Calculated properties

ZrSeTe (P6_3mc)
functional: DFT (LDA)
cell volume per atom: 26.4 A^3/atom

NbCo4Al3 (I4/mmm)
functional: DFT-PBEsol
cell volume per atom: 12.0 A^3/atom

MnNiZn6 (I4/mmm), at 6 GPa
functional: PET-OMat-S (machine-learned potential)
remark: doubtful
cell volume per atom: 12.6 A^3/atom

Sr2TeI2 (R-3m)
functional: SevenNet-0+D3(BJ) (machine-learned potential)
cell volume per atom: 40.7 A^3/atom

Sn3Br2I4 (P-3m1)
functional: r²SCAN+rVV10
cell volume per atom: 38.6 A^3/atom

W4AuGeC2 (P-6m2)
functional: DFT (r2SCAN)
cell volume per atom: 13.6 A^3/atom

ScIn2SiS2 (C2/c), at 4 GPa
functional: PET-OMat-S (machine-learned potential)
cell volume per atom: 20.9 A^3/atom

ordered Ti2MnRh2AuAl1.5Ga0.5 (Fmm2), -3% uniaxial deformation along [010]
functional: DFT (r2SCAN)
cell volume per atom: 14.0 A^3/atom

Y2Hf3NbRh6 (I4mm)
functional: DFT (r2SCAN)
cell volume per atom: 18.1 A^3/atom

Mn3Fe2Co (Cm)
functional: MACE-MPA-0 (machine-learned potential)
cell volume per atom: 11.4 A^3/atom

Zr2CrRh (Cmmm)
functional: MACE-MPA-0 (machine-learned potential)
cell volume per atom: 17.5 A^3/atom

Re2GaC (C2/m)
functional: PET-OMAD-S (machine-learned potential)
cell volume per atom: 12.3 A^3/atom

ordered In0.5AlGa0.5AsBi (Cm)
functional: DFT (r2SCAN)
cell volume per atom: 28.5 A^3/atom

Na2TlSbO4 (I-42m)
functional: hybrid DFT (HSE06)
cell volume per atom: 17.3 A^3/atom

Ta2Cr3Ni (R-3m)
functional: PET-OMat-S (machine-learned potential)
cell volume per atom: 13.6 A^3/atom

Pb3CdSnTe5 (R3m), (0001) biaxial strain, ε = -0.8%
functional: PET-OMAD-S (machine-learned potential)
cell volume per atom: 31.4 A^3/atom